crystal; case; theory; remark; initial-state O 1s binding energy relative to the average for oxygen in the defect-free film [eV]; initial-state oxygen 1s core-electron binding energy minus that of the same atom without the defect [eV]
amorphous InGaZnO4; "O atom (bonded to 2 In, 1 Ga and 1 Zn; 2.80 Å from the defect) at interstitial H (charge -1; as H on metal; nearest metals In at 1.9 Å, In at 1.9 Å, Ga at 2.8 Å, Ga at 2.8 Å and Zn at 3.2 Å)"; DFT (r2SCAN); "not checked against measurements; a learned potential made the glass; usually not the lowest form at this charge; includes a lasting rearrangement of the glass; without the cell's charged background, about 0.2 eV higher per unit of positive charge; with the core hole its sign may differ"; 0.16; -0.22